{"formula": "Ta11Nb", "sg": "Cmmm, orthorhombic", "xc": "HSEsol", "computed band gap [eV]": 0.0}
{"formula": "W5Ag", "case": "(010) film, about 14 Å thick ({100} on the underlying cubic axes), with Ta for the outermost W", "xc": "HSE06", "computed band gap [eV]": 0.0}
{"formula": "(010)-oriented scandium sesquisulfide surface", "sg": "C2/c, monoclinic", "case": "film 5.4 angstroms in thickness", "xc": "HSE06", "computed band gap [eV]": 2.9, "measured": "bulk Sc2S3 (Fddd): band gap 2.8 eV"}
{"formula": "Co2MgAl", "sg": "I4/mmm, tetragonal", "xc": "MS0", "computed band gap [eV]": 0.0}
{"formula": "HfAuN", "case": "(010) film, film thickness ~10 Å, plane indexed on the ordered lattice, Cu replacing the outermost Au atoms", "xc": "HSE06", "computed band gap [eV]": 0.0}
{"formula": "(010)-oriented La2AgSi2 surface", "sg": "C2/m, monoclinic", "case": "film 4.4 angstroms in thickness", "xc": "r²SCAN", "computed band gap [eV]": 0.0}
{"formula": "Zr8CN2", "sg": "C2/m", "case": "(010) surface, 3.8 Å film", "xc": "HSE06", "computed band gap [eV]": 0.0}
{"formula": "Hf2TiMoSi2", "sg": "P2_1/m, monoclinic", "xc": "HSE12s", "computed band gap [eV]": 0.0}
{"formula": "MgMn2Cl6", "sg": "C2/m, monoclinic", "xc": "HSE06", "remark": "not the ground state", "computed band gap [eV]": 4.7}
{"formula": "(110)-oriented CsCl-type potassium fluoride surface", "case": "film 11.2 angstroms in thickness", "xc": "PBEsol", "computed band gap [eV]": 4.8, "measured": "bulk KF (Fm-3m): band gap 11.0 eV"}
{"formula": "NdTlS2", "sg": "R-3m", "case": "(11-20) surface, 4.1 Å film", "xc": "PBEsol+SOC", "computed band gap [eV]": 0.2}
{"formula": "NaTiAlTaO6", "sg": "R3", "xc": "GW (G0W0@HSE06)", "computed band gap [eV]": 2.5}
{"formula": "Cs2GeBr4ClI", "sg": "I4mm, tetragonal", "xc": "HSE06", "computed band gap [eV]": 1.8}
{"formula": "(11-20)-oriented SrAl2As2 surface", "sg": "P6_3/mmc, hexagonal", "case": "film 4.0 angstroms in thickness", "xc": "GW (G0W0@r2SCAN)", "computed band gap [eV]": 2.1}
{"formula": "CuHg2BS4", "sg": "I-4", "case": "(100) surface, 5.4 Å film", "xc": "HSE06", "computed band gap [eV]": 3.0}
{"formula": "Nb6FeRu", "sg": "Pm-3, cubic", "xc": "r²SCAN", "computed band gap [eV]": 0.0}
{"formula": "(101)-oriented manganese aluminum surface", "sg": "I4_1/amd, tetragonal", "case": "film 9.9 angstroms in thickness", "xc": "r²SCAN", "computed band gap [eV]": 0.0}
{"formula": "PtFeO2", "case": "(11-20) film, film thickness ~8 Å, plane indexed on the ordered lattice, Ni replacing the outermost Fe atoms", "xc": "vdW-DF2", "computed band gap [eV]": 0.0}
{"formula": "(11-20)-oriented Ta2NbCN2 surface", "sg": "P3m1, trigonal", "case": "film 4.4 angstroms in thickness", "xc": "optB88-vdW", "computed band gap [eV]": 0.0}
{"formula": "(010)-oriented BaSrCdAs2 surface", "sg": "Cmc2_1, orthorhombic", "case": "film 8.7 angstroms in thickness", "xc": "HSE06", "computed band gap [eV]": 1.2}
{"formula": "Hf2TeSeH2I2", "sg": "Pm, monoclinic", "xc": "GW (G0W0@PBEsol)", "computed band gap [eV]": 2.3}
{"formula": "(010)-oriented barium metavanadate surface", "sg": "C2/m, monoclinic", "case": "film 7.5 angstroms in thickness", "xc": "HISS", "computed band gap [eV]": 5.3}
{"formula": "gallium monoxide", "sg": "Immm, orthorhombic", "xc": "HSE06", "computed band gap [eV]": 3.0}
{"formula": "MgZr2Rh", "sg": "P4mm, tetragonal", "xc": "HSE06", "computed band gap [eV]": 0.0}